Calculated properties

compound	symmetry	method	result
Zn2Ti3N (110) surface	No. 213	DFT (r2SCAN)	WF 4.0 eV
β-iron(II) molybdate	-	r²SCAN+U	net moment per magnetic atom from an unconstrained noncollinear calculation 0.00 μ_B
ZrHf2N4 (023) surface	No. 63	r²SCAN+rVV10	surface formation energy 2.0 J m-2
CdZnMnTe3	Imm2	hybrid DFT (HSE06)	calculated E_gap 2.2 eV
Ga2GeSe	No. 122	DFT-PBEsol	shear modulus μ 32 GPa; elastic modulus 81 GPa
AlIn2As3	No. 9	DFT (r2SCAN)	total magnetic moment per atom 0.0 μB/atom
ReSrO4 (111) surface	No. 60	DFT (r2SCAN)	ionization potential 3.9 eV
Ti4C3N	R-3m	PBEsol+DMFT at 600 K with a fixed double counting, paramagnetic	band gap of the paramagnetic state from DMFT 0.0 eV; DMFT quasiparticle mass enhancement m*/mb 1.09; γ per formula unit (DMFT) 3.7 mJ/(mol K²); instantaneous on-site magnetic moment m_inst (DMFT) 1.499 μ_B; long-time local moment from DMFT 0.00 μ_B